Simulation summary

hexagonal close-packed osmium by r²SCAN => wavenumber of the lowest-lying optical phonon at the Brillouin zone centre (negative if imaginary) 168.3 cm⁻¹